Formula	Space group	Case	Method	Result
Th2BCl2	R-3m	-	r²SCAN+rVV10	average volume per atom 26 Å³/atom
Mg9PtAu8Sn9	I-4m2	-	r2SCAN	average volume per atom 22 Å³/atom
Ir3O	P-3	-	SCAN	average volume per atom 15 Å³/atom
Si2(CN2)N2	Aea2	interstitial F	the study of a defect (r²SCAN, against HSE06's band edges, with one trapped carrier's self-interaction removed)	ΔH_f of the defect at E_F = E_VBM + E_g/2 in its most favorable growth limit 1.28 eV; formation energy of interstitial F at mid-gap, referenced to elemental F -2.28 eV
TlGa3(BO3)4	P21/c	-	r²SCAN+rVV10	electron band mass 0.64 mₑ
Si5C5H2	P-3m1	-	r²SCAN+rVV10	E_form -0.3 eV/atom
Hf2NI2	P-3c1	-	r²SCAN+rVV10	average volume per atom 22 Å³/atom
Be4BPS4	R3m	start: r²SCAN	G0W0 from r²SCAN	lowest direct E_g^QP (G0W0 from r2SCAN) 4.76 eV; offset of the smallest direct gap above the band gap in G0W0 starting from r2SCAN 0.89 eV